Simulation summary

With DFT (PBE), we obtain for AuCuSn2 (P-3m1) a DOS within ~0.4 eV of EF of 0.343 states/eV per atom.

With DFT-LDA, we obtain for B_Si (site 2 of 2) in ordered Hf0.5Zr0.5SiO4 (I-4m2, #119) (1 out of 8) (remark: doubtful: it includes the strain energy of another functional's geometry) a substitutional energy of 3.52 eV.

With PET-OMat-S+D3(BJ) (machine-learned potential), we obtain for In2Y3Al3N8 (Pm, #6) a cell volume per atom of 14.0 Å³/atom.

Calculations on Y2PCl3 (P4/mmm, #123) with r2SCAN meta-GGA yield a lattice parameter a of 5.536 Å and a c-axis length of 5.285 Å.

With HSE06@PBE, we obtain for the (11-20) face of wurtzite MgTe (t_film = 6.8 Å) a theoretical E_gap of 3.46 eV. In the lab, bulk MgTe (β, wurtzite, P63mc) shows a band gap of 3.49 eV (direct).

Calculations on the (110) face of CoRu (P4/mmm, #123) (t_film = 10.8 Å) with r²SCAN+rVV10 (remark: doubtful) yield a magnetic moment of 1.09 Bohr magnetons per atom.

With DFT (PBEsol), we obtain for Cd_Bi (6-fold site) in LaBi2FeO6 (R3, #146) (1 out of 6) a net μ_spin per cell of 12 μB and a maximum local spin moment of 3.706 μB.

With PBE+D3(BJ), we obtain for the (11-20) face of Zn3SSeTe (P3m1, #156) (t_film = 8.1 Å) an E_vac − E_CBM of 3.40 eV.